Computed values

Calculations on SrGaTaO5 [C2/c] with Meep, on r2SCAN with the gap of HSE06 yield a wire-grid extinction ratio at 193 nm of 30.2 dB and a wire-grid transmittance at 193 nm of 14 %.
Calculations on Gd2Si2O7 [Pnma] with Meep, on r2SCAN with the gap of HSE06 yield a wire-grid extinction ratio at 193 nm of -0.1 dB and a wire-grid transmittance at 193 nm of 96 %.
Calculations on black dioptase (CuSiO3) [R-3] with Meep, on r2SCAN+U with the gap of HSE06 yield a wire-grid extinction ratio at 193 nm of 4.6 dB and a wire-grid transmittance at 193 nm of 62 %.
With Meep, on r2SCAN+D4, we obtain for Sb8Te3 [R-3m] a wire-grid extinction ratio at 193 nm of 8.3 dB and a wire-grid transmittance at 193 nm of 22 %.
With Meep, on r2SCAN with the gap of HSE06, we obtain for MgSbF5 [C2/c] a wire-grid extinction ratio at 193 nm of 10.0 dB and a wire-grid transmittance at 193 nm of 51 %.
Calculations on Ga4Te [I4/m] with Meep, on r2SCAN+rVV10 yield a wire-grid extinction ratio at 193 nm of 5.0 dB and a wire-grid transmittance at 193 nm of 27 %.
With Meep, on r2SCAN with the gap of VASP's r2SCAN+rVV10, we obtain for In3GaP4 [P-43m] (gap: own, wavelength: 193, period: 100, width: 30, height: 150) a wire-grid extinction ratio at 193 nm of 20.2 dB and a wire-grid transmittance at 193 nm of 36 %.
With Meep, on r2SCAN+U with the gap of HSE06, we obtain for cupromolybdite (Cu3Mo2O9) a wire-grid extinction ratio at 193 nm of 34.7 dB and a wire-grid transmittance at 193 nm of 26 %.
Calculations on VNiSi [Pnma] (gap: HSE06, wavelength: 193, period: 40, width: 12, height: 150) with Meep, on r2SCAN yield a wire-grid extinction ratio at 193 nm of 35.7 dB and a wire-grid transmittance at 193 nm of 53 %.
With Meep, on r2SCAN with the gap of HSE06, we obtain for TlBa2RuO6 [C2/m] a wire-grid extinction ratio at 193 nm of 19.5 dB and a wire-grid transmittance at 193 nm of 30 %.
Calculations on Nb3Cr3N [Fd-3m] with Meep, on r2SCAN yield a wire-grid extinction ratio at 193 nm of 17.1 dB and a wire-grid transmittance at 193 nm of 33 %.
With Meep, on r2SCAN with the gap of HSE06, we obtain for Ba2HfTiO6 [Fm-3m] a wire-grid extinction ratio at 193 nm of 9.8 dB and a wire-grid transmittance at 193 nm of 55 %.